According to Stillinger-Weber (force field), trigonal ordered Cd0.5Hg0.5S (P3m1) (-1.2% biaxial strain in the (10-10) plane) has a volume of 24.6 Å³/atom.
According to DFT (PBEsol), GdYPt2Bi2 (R3m) has a volume of 24.7 Å³/atom.